DFT results

[r²SCAN] substitutional Al on the Ta site in amorphous Ta4N, mean over sites (remark: not checked against measurements; a learned potential made the glass; some hops differ from the host atom's; sites were chosen for an easy hop of the host's atom): binding energy to a neighbouring Ta vacancy (positive if they attract) = 0.03 eV, activation energy of the vacancy hop relative to Ta's own (barrier difference less binding) = -0.36 eV
[PBEsol on r²SCAN geometries] substitutional La on the Ta site in amorphous TaN, mean over sites (remark: not checked against measurements; a learned potential made the glass; some hops differ from the host atom's; some hops don't start from their lowest state; sites were chosen for an easy hop of the host's atom): binding energy to a neighbouring Ta vacancy (positive if they attract) = 1.93 eV
[RPBE on r²SCAN geometries] Ge on Ta's site in amorphous TaN, mean over sites (remark: not checked against measurements; a learned potential made the glass; some hops don't start from their lowest state; the glass settled further at some sites; some hops differ from the host atom's; sites were chosen for an easy hop of the host's atom): binding energy to a neighbouring Ta vacancy (positive if they attract) = -0.07 eV
[PBEsol on r²SCAN geometries] substitutional Ru on the Ta site in amorphous Ru50Ta50, mean over sites (remark: not checked against measurements; a learned potential made the glass; only 1 site gave a value; sites were chosen for an easy hop of the host's atom): binding energy to a neighbouring Ta vacancy (positive if they attract) = -0.06 eV
[r²SCAN] substitutional Ag on the Ta site in amorphous Ru50Ta50, mean over sites (remark: not checked against measurements; a learned potential made the glass; only 2 sites gave a value; sites were chosen for an easy hop of the host's atom): binding energy to a neighbouring Ta vacancy (positive if they attract) = 0.08 eV, barrier to hop into a neighbouring Ta vacancy = 0.65 eV
[r²SCAN] substitutional Hf on the Ta site in amorphous Ru50Ta50, mean over sites (remark: not checked against measurements; a learned potential made the glass; only 2 sites gave a value; sites were chosen for an easy hop of the host's atom): binding energy to a neighbouring Ta vacancy (positive if they attract) = 0.21 eV, barrier to hop into a neighbouring Ta vacancy = 0.57 eV
[r²SCAN] substitutional Zr on the Ta site in amorphous Ru50Ta50, mean over sites (remark: not checked against measurements; a learned potential made the glass; only 2 sites gave a value; sites were chosen for an easy hop of the host's atom): binding energy to a neighbouring Ta vacancy (positive if they attract) = 0.28 eV, barrier to hop into a neighbouring Ta vacancy = 0.49 eV
[r²SCAN] substitutional Mo on the Ta site in amorphous Ni50Ta50, mean over sites (remark: not checked against measurements; a learned potential made the glass; only 2 sites gave a value; sites were chosen for an easy hop of the host's atom): binding energy to a neighbouring Ta vacancy (positive if they attract) = -0.50 eV, barrier to hop into a neighbouring Ta vacancy = 0.30 eV
[r²SCAN] In on Ta's site in amorphous Ta4N5, mean over sites (remark: not checked against measurements; a learned potential made the glass; only 2 sites gave a value; sites were chosen for an easy hop of the host's atom): binding energy to a neighbouring Ta vacancy (positive if they attract) = 0.06 eV
[PBEsol on r²SCAN geometries] substitutional Cu on the Ta site in amorphous TaC, mean over sites (remark: not checked against measurements; a learned potential made the glass; some hops differ from the host atom's; only 1 site gave a value; sites were chosen for an easy hop of the host's atom): binding energy to a neighbouring Ta vacancy (positive if they attract) = 0.14 eV
[RPBE on r²SCAN geometries] substitutional La on the Ta site in amorphous Ta4N5, mean over sites (remark: not checked against measurements; a learned potential made the glass; some hops differ from the host atom's; only 2 sites gave a value; sites were chosen for an easy hop of the host's atom): binding energy to a neighbouring Ta vacancy (positive if they attract) = 0.43 eV, activation energy of the vacancy hop relative to Ta's own (barrier difference less binding) = -0.15 eV
[r²SCAN] substitutional Ru on the Ta site in amorphous Ta4N5, mean over sites (remark: not checked against measurements; a learned potential made the glass; sites were chosen for an easy hop of the host's atom): binding energy to a neighbouring Ta vacancy (positive if they attract) = -0.81 eV, barrier to hop into a neighbouring Ta vacancy = 1.07 eV, activation energy of the vacancy hop relative to Ta's own (barrier difference less binding) = 0.43 eV